DFT results

compound & system & method & nearest-neighbor distance from adsorbate Rh to surface Rh [Å] & smallest bond length between C of the adsorbate and Rh of the surface [Å] & longest Rh-C bond length in the adsorbate [Å] & max. C-C bond length (adsorbate) [Å] \\
\hline
Rh(CH2CHCHCH2)Cp adsorbed on Rh(111) precovered with 12.7 H per nm² & 1.57 nm² cell & rev-vdW-DF2 & 2.54 & 2.12 & 2.22 & 1.50 \\